First-principles data

Randomly placed Si vacancies in ScSi (Cmcm) (6.2 per 100 lattice sites, or 12% of the Si sites, atoms at rest, averaged over directions) was studied in PBEsol + Kubo-Greenwood (remark: not checked against measurements; run without spin, though such a defect may be magnetic), where its residual resistivity equals 125 μΩ cm and its residual resistivity per defect concentration equals 20 μΩ cm per % of sites. Within PBE0-D3(BJ), the gas-phase reaction AlCl2(Me-amd) → AlCl(Me-amd) + Cl (Me-amd: N,N'-dimethylacetamidinato) (remark: not checked against measurements; a structure keeps a stray imaginary mode) is found to have a bond dissociation enthalpy at 298 K of 507.5 kJ/mol and a reaction entropy at 298 K and 1 bar of 135 J/(mol K). Within B2GP-PLYP-D3(BJ)//ωB97X-D3(BJ), the gas-phase dissociative ionization e⁻ + P(tBu)Cl2 → P(tBu)Cl⁺ + Cl + 2 e⁻ (remark: not checked against measurements) is found to have a thermochemical threshold energy at 0 K of 11.22 eV. Within LAK with a full core hole on r²SCAN geometries, an O atom (neighbours Zn at 1.98 Å (which has 4 O), Zn at 1.99 Å (5 O), In at 2.13 Å (5 O), In at 2.14 Å (5 O)) in amorphous In-Ga-Zn oxide (In:Ga:Zn = 10:1:1) (defect-free, quenched sample 4, 1 eV broadening, energy scale calibrated to ZnO's measured peak) (remark: not checked against measurements; a learned potential made the glass) is found to have a peak cross-section of the O K-edge absorption (1st of 3 peaks) of 1.04 Mb, a peak cross-section of the O K-edge absorption (2nd of 3 peaks) of 0.52 Mb and a peak cross-section of the O K-edge absorption (3rd of 3 peaks) of 0.64 Mb. Within ωB97X-D3(BJ), gaseous RhI3⁻ (quartet, anion of: rhodium triiodide) (remark: a ground state's spin is unsure) is found to have a Hirshfeld charge on the Rh atom of 0.22 e, a Hirshfeld charge on each I atom of -0.41 e, a Hirshfeld spin population on the Rh atom of 2.24 and a Hirshfeld spin population on each I atom of 0.25. one Cu atom on defective free-standing monolayer 1H-MoS₂ (a single V_S in the upper face) under 4% biaxial tension was studied in rev-vdW-DF2 on r²SCAN+rVV10 geometries (remark: the same calculation in r2SCAN+rVV10 missed its lab check; the top is a crossing of two electronic states), where its energy relative to the free atom (at the transition state for passing through) equals -0.34 eV and its energy relative to an adatom on the pristine sheet (at the transition state for passing through) equals 1.36 eV. wurtzite GaN with 16.7% Zn and 8.33% Ta on the cation sublattice (zero stress, single Ga₃₆Zn₈Ta₄N₄₈ SQS, homogeneous polarization switching via the nonpolar h-BN-like phase) was studied in LDA (remark: the same calculation in r2SCAN+rVV10 missed its lab check; real films switch at far lower fields), where its intrinsic coercive field from the path's steepest slope (forward) equals 33.6 MV/cm and its intrinsic coercive field from the path's steepest slope (backward) equals 32.4 MV/cm. Within r2SCAN, an extra O atom in amorphous Ta50N32O18 (in one cell, at the highest saddle of the easiest endless path, with nearby atoms Ta 1.99, Ta 2.02, Ta 2.08 Å away, without zero-point energy) (remark: not checked against measurements; exchange with the host's own atoms wasn't searched, and may be easier; for H in metallic glasses such barriers are mostly above the measured ones; a learned potential made the glass) is found to have an activation energy of permeation (per atom, from triplet O2 gas) of -1.45 eV and an activation energy of diffusion of 2.96 eV. gaseous MoCp2F⁺ (singlet, cation of: bis(cyclopentadienyl)fluoromolybdenum) was studied in ωB97X-D3(BJ), where its zero-point energy equals 4.766 eV. the formation of CO* and OH* from COOH* on (101̄1)-oriented hexagonal MoSi₂ with a terminating Si layer was studied in harmonic transition-state theory on rev-vdW-DF2 (remark: this method missed its lab check on barriers; the surface itself rearranges), where its log10 of the forward rate constant in s⁻¹ (200 °C) equals 3.9, its log10 of the forward rate constant in s⁻¹ (300 °C) equals 5.6 and its log10 of the forward rate constant in s⁻¹ (400 °C) equals 6.7. Within ωB97M-V//ωB97X-D3(BJ), dissociative electron ionisation of an isolated TaClBr₂ molecule giving neutral TaClBr, Br⁺ and 2 outgoing electrons (remark: not checked against measurements; a ground state's spin is unsure) is found to have a thermochemical threshold energy at 0 K of 15.76 eV. Within r²SCAN on HSE06 geometries, Al on Si's site next to interstitial H in Si2N2O (Cmc21) (charge +1, spin 1/2, about C1 symmetry, nucleus: Al with 1 O at 1.68 Å and 3 N at 1.78 to 1.93 Å, part of the defect, 1.88 Å from the atom with the most spin) (remark: the sign means little, as η is near 1) is found to have a quadrupole coupling eQVzz/h of ²⁷Al of -11.6 MHz. Within r2SCAN, the Hᵢ-Ga_{Al} associate in wurtzite aluminium nitride (charge +1, atom: Ga with 4 N at 1.93 to 1.95 Å, part of the defect) is found to have a Bader charge of Ga (ground state) of 1.61 e. the reaction SiH2Cl2* → SiHCl2* + H* on Si-terminated CoSi2(111) precovered with 6.3 CH2CHCH2 per nm² (1.12 nm² cell) was studied in RPBE//rev-vdW-DF2 (remark: the surface itself rearranges; the search may have missed a lower arrangement of the layer; the barrier may be too low, as DFT didn't follow the whole path; a lower path may have been missed; the reactant is unbound in this method, so this means little), where its activation barrier from the adsorbed reactant equals 2.72 eV. Within ωB97M-V//r²SCAN+rVV10, an inhibitor layer of benzotriazole (bound by benzotriazole + OH* → C6H4N3* + H2O) on a-SiO₂ slab with 4.1 surface OH per nm² (surface cell area 1.45 nm²) (remark: r2SCAN+rVV10 missed its lab check on layers' densities and losses; one patch of a glass that a learned potential made; the full layer is unfavourable at 200 °C and 100 Pa; the slab has a lower form) is found to have a reaction energy per added molecule (from 1.4 to 2.1 per nm²) of 0.51 eV and a reaction energy per added molecule (from 2.1 to 2.8 per nm²) of 0.66 eV. the splitting of SiIN(CH₃)₂* into N(CH₃)₂* and SiI* on the silicon-terminated (021) face of ZrSi₂ (c the shortest axis, b the longest) was studied in optB88-vdW//rev-vdW-DF2 (remark: not checked against measurements), where its reaction energy (each species adsorbed separately) equals -0.67 eV. Within PBEsol on HSE06 geometries, interstitial O (charge +1; spin moment 1 μB; 0.8 Å into the 4H-SiC from the interface at the C face (000-1) of 4H-SiC; nearest its centre are O at 0.0 Å, C at 1.4 Å and Si at 1.8 Å) in a stack of SiO₂/4H-SiC structure (polar faces) after nitridation (remark: atoms' shifts narrowly missed their lab check; one small model of the interface; a lower structure may be missing) is found to have an initial-state Si 2p binding-energy shift caused by the defect (one atom 2.8 Å from the defect's centre) of 0.26 eV, an initial-state C 1s binding-energy shift caused by the defect (one atom 2.9 Å from the defect's centre, the lower in value of 2 sorts there) of 0.48 eV, an initial-state C 1s binding-energy shift caused by the defect (one atom 2.9 Å from the defect's centre, the higher in value of 2 sorts there) of 0.62 eV, an initial-state Si 2p binding-energy shift caused by the defect (one atom 3.0 Å from the defect's centre) of 0.51 eV, an initial-state N 1s binding-energy shift caused by the defect (one atom 3.0 Å from the defect's centre) of 0.81 eV and an initial-state C 1s binding-energy shift caused by the defect (one atom 3.1 Å from the defect's centre) of 0.86 eV. O trapped at a vacancy of Ti in Ti2N (P42/mnm) (O next to 5 Ti and 2 N) was studied in r2SCAN, where its shortest O-Ti distance equals 1.99 Å, its shortest O-N distance equals 2.54 Å and its distance of O from the nearest ideal Ti site (a vacated one) equals 1.75 Å. the H⁻ + AlH⁺ ion-pair channel of gas-phase AlH₂ under electron impact was studied in PBE0-D3(BJ)//ωB97X-D3(BJ) (remark: not checked against measurements), where its thermochemical threshold energy at 0 K equals 9.65 eV. the loss of one H atom from adsorbed SiHCl₃ to the Co/Si-terminated CoSi(100) surface, leaving SiCl₃* and H* was studied in rev-vdW-DF2 (remark: not checked against measurements; a pose with a barely broken bond is lower), where its reaction energy (each species adsorbed separately) equals -0.46 eV. Within r²SCAN+rVV10, the reaction SiH3CH3(g) → SiH2CH3* + H* (dissociative adsorption; SiH2CH3 goes to the Si atom and H to the Ge atom) at the two atoms of one dimer (bare Si and bare Ge) on clean, fully strained Si₀.₅Ge₀.₅(001)-2×1, lattice-matched in plane to Si (strain −2.0%) (2.36 nm² supercell) (remark: one random arrangement of the alloy) is found to have a Si-Si distance at the transition state (a bond that the reaction forms) of 2.75 Å, a H-Ge distance at the transition state (a bond that the reaction forms) of 1.66 Å, a Si-H distance at the transition state (a bond that the reaction breaks) of 1.76 Å and a lower bound on the transition state's imaginary frequency of 222 cm-1. Within r²SCAN-D4//ωB97X-D3(BJ), the gas-phase dissociative electron attachment e⁻ + SiH2(NsBu2) → SiH2 + NsBu2⁻ (remark: not checked against measurements) is found to have a thermochemical threshold energy at 0 K of 2.23 eV. An O atom (of a hydroxyl; neighbours Zn at 1.97 Å (which has 4 O), In at 2.20 Å (6 O); H at 0.988 Å; 0.99 Å from the defect) at interstitial H (charge +1; as a hydroxyl; nearest metals Zn at 2.4 Å, In at 2.6 Å, Ga at 2.7 Å, In at 3.1 Å and In at 3.1 Å) in amorphous phase of In-Ga-Zn-O with 3:1:1 cation stoichiometry (spectrum broadened by 1 eV, photon energies calibrated using the experimental ZnO peak) was studied in r²SCAN with half a core hole (remark: such values missed their lab check; a learned potential made the glass), where its onset of the O K-edge absorption (where the cross-section reaches 0.25 Mb) equals 533.09 eV, its centroid of the O K-edge absorption (over 528 to 548 eV) equals 540.09 eV, its peak energy of the O K-edge absorption (1st of 3 peaks) equals 534.9 eV, its peak energy of the O K-edge absorption (2nd of 3 peaks) equals 539.1 eV and its peak energy of the O K-edge absorption (3rd of 3 peaks) equals 541.1 eV. rutile TiO₂ with 4 F_O and 1 V_Ti per 8-f.u. cell (stress-free C2/m cell, most stable ordering found, in the frame of the ideal rutile cell with a ≤ b) was studied in PBEsol on r²SCAN+rVV10 geometries (remark: this method missed its lab check), where its optical permittivity along a equals 5.85, its optical permittivity along b equals 5.85 and its optical permittivity along c equals 6.38. The reaction thiophene → C4H4S* (with its ring open) on bare (110) face of tungsten (surface cell area 1.13 nm²) was studied in r²SCAN+rVV10 (remark: this method missed its lab check on barriers; the saddle may be that of another motion), where its activation barrier (from the adsorbed state) equals 0.08 eV and its transition-state energy (relative to the separated reactants) equals -3.00 eV. the loss of one Br atom from adsorbed Ti(NH₃)Br₂ to the N/Ti-terminated TiN(100) surface, leaving Ti(NH₃)Br* and Br* was studied in optB88-vdW//rev-vdW-DF2 (remark: this method puts whole depositions too far uphill), where its reaction energy (each species adsorbed separately) equals 1.01 eV. Within optB88-vdW//rev-vdW-DF2, *CH₃CH(CH₃)NC(CH₃)NC(CH₃)CH₃ + *O → *CH₃CH(CH₃)NC(CH₃)NC(CH₂)CH₃ + *OH on Cu(111) (remark: not checked against measurements) is found to have a reaction energy (each species adsorbed separately) of -0.70 eV. Ti adsorbed on free-standing monolayer 1T-ZrSe₂ was studied in r²SCAN+rVV10 + spin-orbit coupling (remark: such values missed their lab check), where its transition level above valence band (+2/+1) equals 0.10 eV, its transition level below conduction band (+2/+1) equals 0.59 eV, its transition level relative to the vacuum level (+2/+1) equals -5.73 eV, its transition level above valence band (+1/0) equals 0.48 eV, its transition level below conduction band (+1/0) equals 0.21 eV and its transition level relative to the vacuum level (+1/0) equals -5.35 eV. Within r²SCAN+rVV10, Al-substituted polar orthorhombic HfO₂ with Al on 6.25% of cation sites and 1.56% of the O sites vacant to compensate it (single-domain (111) epitaxial film at -2% in-plane biaxial strain, single Hf₃₀Al₂O₆₃ SQS, 1 ∥ long axis, 3 ∥ polarization defined relative to the fluorite phase) (remark: the polar phase is strongly distorted) is found to have a clamped-ion piezoelectric constant e33 of 0.47 C/m², an internal-strain part of the piezoelectric constant e33 of -1.65 C/m² and a clamped-ion elastic constant C33 of 491 GPa. A vacancy of O next to a vacancy of O in β-Ga2O3 (C2/m) (on the O site with 3 Ga neighbours at a mean 1.91 Å and the O site with 3 Ga neighbours at a mean 1.87 Å, net spin 0 μB at charge +2 and 1 μB at charge +1) was studied in HISS (remark: one charge is never the lowest (negative U); such values missed their lab check), where its vertical photoionization energy (electron release from charge +1) equals 2.54 eV. Within r²SCAN+rVV10, the etch reaction LaF3(s) + 2 NMe3(g) → LaF3(NMe3)2(g) of periodic bulk crystal of LaF₃ (P-3c1) is found to have an overall reaction energy per atom removed of 2.49 eV. interstitial Rh in amorphous Ti₄₂C₁₇N₄₁ (inserted into the largest voids, then relaxed, average over sites) was studied in r2SCAN (remark: a learned potential made the glass), where its Bader charge of Rh (at the easiest hop's saddle) equals -0.03 e, its Bader volume of Rh (at the easiest hop's saddle) equals 18.5 Å³, its magnetic moment of Rh (at the easiest hop's saddle) equals 0.0 μB and its distance from Rh to its nearest atom (at the easiest hop's saddle) equals 2.03 Å.